DFT results

(11-20) InB2P2As surface (space group P3m1), thickness t = 3.5 Å by HISS → calculated bandgap 2.17 eV
C2N2H5Cl (space group Cmc2_1), nanosheet, 1L nanosheet by HISS → calculated bandgap 7.28 eV
(100) HgC4N2H4Br2 surface (space group C2/m), thickness t = 11.9 Å by HSE06 (remark: doubtful: this method may have relaxed the cell to another structure than the given one) → calculated bandgap 4.08 eV
SrAg2S2 (space group I4/mmm) by HSE06 → calculated bandgap 1.54 eV
MgBeSe2 (space group I-42d), (110) surface, 8.0 Å film by HSE06 → calculated bandgap 4.05 eV
CdHg4S4Te (space group I-4m2) by HSE06 → calculated bandgap 0.16 eV
(11-20) CaLa2ZrO6 surface (space group R-3), thickness t = 8.9 Å by HSE06 → calculated bandgap 4.68 eV
Hf3NiGe2 (space group Pnma) by vdW-DF3-opt2 → calculated bandgap 0.00 eV
Zr3CoSi2 (space group Pnma), (100) surface, 10.5 Å film by PBEsol → calculated bandgap 0.00 eV
BaBi2O4 (space group C2/m) by DD-PBE0 → calculated bandgap 3.83 eV
(001) Au2Ag surface (space group I4/mmm), thickness t = 6.1 Å by PBEsol → calculated bandgap 0.00 eV
LiAlH4 (space group I41/a), (001) surface, 10.4 Å film by HSE06 → calculated bandgap 5.37 eV
Ga4NbVP2O16 (space group I-4) by r²SCAN → calculated bandgap 4.13 eV
RhNi4 (space group I4/m), (110) surface, 4.0 Å film by PBEsol+DMFT → calculated bandgap 0.00 eV
sodium carbide (NaC) (space group Immm), (010)-oriented surface, thickness t = 10.8 Å by r²SCAN → calculated bandgap 3.59 eV
VNi2Zn (space group P4/mmm) by HSE06 → calculated bandgap 0.00 eV
Sc4Ga2O (space group I4/mmm), (100) surface, 10.4 Å film by HSE06 → calculated bandgap 0.00 eV
ordered ScMnSi0.25Ge0.75 (space group Pm) by HISS (remark: not the ground state) → calculated bandgap 0.00 eV
Au2Zn2In (space group P4/mbm) by PBEsol → calculated bandgap 0.00 eV
MgZrIrIn (space group F-43m), (110) surface, 6.9 Å film by HSE06 → calculated bandgap 0.00 eV
(111) Pd2P surface (space group Fm-3m), thickness t = 19.6 Å by PBEsol → calculated bandgap 0.00 eV
RhSbSe4 (space group C2/m), nanosheet, 4 ML by HISS+SOC → calculated bandgap 1.06 eV
(11-20) ordered Mg0.25Hg0.75Te surface (space group R3m), thickness t = 6.9 Å by HSE06 → calculated bandgap 1.70 eV
Nb2Si (space group I4/mcm) by HSE12 → calculated bandgap 0.00 eV